Simulation summary

crystal & symmetry & case & experiment & method & result \\
\hline
Cu$_{2}$CdSiSe$_{4}$ & #82 & Ag$_{Cd}$, 1 out of 4 & - & DFT-LDA & computed largest E$_{g}$ near the Fermi energy 0.330 eV; computed energy separation between the highest filled and lowest empty states 0.000 eV \\
Ti$_{2}$N$_{2}$O(010) surface & #36 & 6.0 Å slab & - & WC & E$_{vac}$ − E$_{CBM}$ 2.35 eV \\
ZnO & #216 & - & ZnO (P63mc): formation enthalpy -85 kcal/mol, or -1.84 eV/atom (298 K) & r2SCAN meta-GGA & ΔH$_{f}$ -1.65 eV/atom \\
ZrTi$_{2}$SnTe$_{8}$ & #10 & 2D sheet, 1-layer & - & PBE+D3(BJ) & ΔH$_{f}$ -0.41 eV/atom \\